{"compound": "Mo2N3Zr", "space_group": "P-3m1, trigonal", "system": "(0001) plane strained biaxially by +1%", "method": "DFT (PBE)", "electronic density of states near the Fermi level (within about 0.4 eV) [states/eV per atom]": 0.566, "E(ε) − E(0) [meV per atom]": 3.620, "mean in-plane stress (negative in compression) [GPa]": 5.497}
{"compound": "S3Se2Sn4Te3", "space_group": "Pm, monoclinic", "system": "[010] axis strained uniaxially by -1.2%", "method": "vdW-DF2", "electronic density of states near the Fermi level (within about 0.4 eV) [states/eV per atom]": 0.314}
{"compound": "Ag5Cu2In5", "space_group": "P3m1, trigonal", "method": "rev-vdW-DF2", "electronic density of states near the Fermi level (within about 0.4 eV) [states/eV per atom]": 0.348}
{"compound": "Sr3FeN3", "space_group": "P63/m", "system": "on the lattice of Ba3FeN3", "method": "DFT (PBE)", "remark": "doubtful", "electronic density of states near the Fermi level (within about 0.4 eV) [states/eV per atom]": 0.226}
{"compound": "Fe3Li3O8Te", "space_group": "R-3m, rhombohedral", "system": "[0001] axis strained uniaxially by +0.8%", "method": "r²SCAN+rVV10", "remark": "doubtful", "electronic density of states near the Fermi level (within about 0.4 eV) [states/eV per atom]": 0.235, "electron spin polarization in an energy window around E_F [%]": -99.98}
{"compound": "Mo2ReS8V", "space_group": "Pmm2, orthorhombic", "system": "(010) plane strained biaxially by -2.4%", "method": "PBE+D3(BJ)", "electronic density of states near the Fermi level (within about 0.4 eV) [states/eV per atom]": 0.391, "E(ε) − E(0) [meV per atom]": 14.31, "mean in-plane stress (negative in compression) [GPa]": -5.777}
{"compound": "AlMg", "space_group": "Imma, orthorhombic", "method": "DFT (PBE)", "electronic density of states near the Fermi level (within about 0.4 eV) [states/eV per atom]": 0.421}
{"compound": "Ge2Sc2Te5", "space_group": "P-3m1, trigonal", "system": "P-3m1 ordering, 14% unlike pairs", "method": "LAK", "electronic density of states near the Fermi level (within about 0.4 eV) [states/eV per atom]": 0.183}
{"compound": "Hf3Se8Te2V2", "space_group": "P3m1, trigonal", "method": "DFT-LDA", "electronic density of states near the Fermi level (within about 0.4 eV) [states/eV per atom]": 0.527, "electron spin polarization in an energy window around E_F [%]": 44.99, "maximum local spin moment [Bohr magnetons]": 1.196}
{"compound": "CrOPdSe", "space_group": "Pm, monoclinic", "system": "+1.6% strain along the [001] axis, no transverse cell relaxation", "method": "WC", "electronic density of states near the Fermi level (within about 0.4 eV) [states/eV per atom]": 0.605, "maximum local spin moment [Bohr magnetons]": 2.451}
{"compound": "C4Ge2Si5Sn", "space_group": "P3m1, trigonal", "method": "DFT-LDA", "electronic density of states near the Fermi level (within about 0.4 eV) [states/eV per atom]": 0.154}
{"compound": "CoGeNi2Si2", "space_group": "Pm, monoclinic", "method": "vdW-DF-cx", "electronic density of states near the Fermi level (within about 0.4 eV) [states/eV per atom]": 0.284}
{"compound": "Ti2CN", "space_group": "P-3m1", "method": "DFT (PBEsol)", "electronic density of states near the Fermi level (within about 0.4 eV) [states/eV per atom]": 0.289}
{"compound": "La2CoIn8", "space_group": "P4/mmm", "method": "AM05", "electronic density of states near the Fermi level (within about 0.4 eV) [states/eV per atom]": 0.497}
{"compound": "CdS (cadmium(II) sulfide)", "space_group": "P-6m2, hexagonal", "method": "DFT-LDA", "electronic density of states near the Fermi level (within about 0.4 eV) [states/eV per atom]": 0.240}
{"compound": "Fe7NiPt8", "space_group": "Cmmm, orthorhombic", "system": "(001) plane strained biaxially by -3%", "method": "DFT (PBEsol)", "electronic density of states near the Fermi level (within about 0.4 eV) [states/eV per atom]": 0.916, "electron spin polarization in an energy window around E_F [%]": -28.71, "maximum local spin moment [Bohr magnetons]": 2.842, "E(ε) − E(0) [meV per atom]": 37.80, "mean in-plane stress (negative in compression) [GPa]": -15.15}